First-principles data

| formula | symmetry | theory | result |
|---|---|---|---|
| LaRuH4 | Ama2 | r2SCAN+rVV10 | ρ_calc 6.62 g cm⁻³; energy above the convex hull of competing phases -24 meV/atom; crystal binding energy relative to isolated atoms 3.94 eV per atom; total DOS at the Fermi energy 0.11 per eV per atom |
| Cu2ZrIn | Fm-3m | PBE | ρ_calc 8.28 g cm⁻³; energy above the convex hull of competing phases -36 meV/atom; crystal binding energy relative to isolated atoms 4.13 eV per atom; total DOS at the Fermi energy 0.35 per eV per atom |
| LuTa3C3N | P4/nmm | LDA | ρ_calc 14.34 g cm⁻³; total DOS at the Fermi energy 0.26 per eV per atom |
| Th3O4Br4 | C2/m | r²SCAN | ρ_calc 6.41 g cm⁻³; energy above the convex hull of competing phases 45 meV/atom; crystal binding energy relative to isolated atoms 6.31 eV per atom |